{"formula": "AlTaW2Mo4", "sg": "R-3m, no. 166", "xc": "PBEsol", "ΔH_f [eV per atom]": -0.07}
{"formula": "Sn2ZnO3", "case": "2D sheet", "xc": "PET-OMAD-S (machine-learned potential)", "lowest q = 0 optical phonon frequency ν_opt (minus sign if imaginary) [1/cm]": 36.00}
{"formula": "Na3AgO", "sg": "Pm-3m", "case": "-0.8% biaxial strain in the (001) plane", "xc": "PBEsol", "remark": "without LO-TO splitting", "highest-frequency Γ mode without LO–TO splitting [1/cm]": 362}
{"formula": "TiSnPt2S8", "sg": "C2/m, no. 12", "xc": "PBEsol", "average electron effective mass [m_e]": 0.37}
{"formula": "In7P6As", "sg": "Imm2, no. 44", "xc": "PET-OMat-S (machine-learned potential)", "remark": "without LO-TO splitting", "highest-frequency Γ mode without LO–TO splitting [1/cm]": 320}
{"formula": "Tl2Ga2SbBi3", "sg": "Pm, no. 6", "case": "-3.6% biaxial strain in the (001) plane", "xc": "PET-OMat-S (machine-learned potential)", "remark": "doubtful: it relaxed to a cell whose proportions differ from the given one's by over 8%", "mean atomic volume [Å³/atom]": 30.1}
{"formula": "Ti2CN", "sg": "R-3m, no. 166", "case": "+0.8% uniaxial strain along [0001]", "xc": "PBEsol", "mean transverse strain ε_trans [%]": -0.181}
{"formula": "InSe", "sg": "Pnnm, no. 58", "case": "on the lattice of InS", "xc": "PBEsol", "lowest q = 0 optical phonon frequency ν_opt (minus sign if imaginary) [1/cm]": 30.80}
{"formula": "Sr3Co2Au6Sn3", "sg": "C2/m, no. 12", "xc": "PBE", "lattice parameter a [Å]": 17.29, "unit-cell edge length b [Å]": 4.422, "unit-cell edge length c [Å]": 9.936, "lattice parameter β (conventional cell) [deg]": 120.3}
{"formula": "Pb3SnTi2O9", "sg": "P4mm, no. 99", "xc": "r²SCAN", "remark": "doubtful: it relaxed to a cell whose proportions differ from the given one's by over 8%", "calculated energy band gap [eV]": 1.94}
{"formula": "CuGaSiO4", "sg": "Cc, no. 9", "case": "+1% biaxial strain in the (001) plane", "xc": "r2SCAN+D4", "average electron effective mass [m_e]": 1.06}
{"formula": "Zn2SbBr", "sg": "P3m1, no. 156", "case": "+3% uniaxial strain along [1-100], other dimensions held", "xc": "PBE+D3(BJ)", "calculated energy band gap [eV]": 0.00}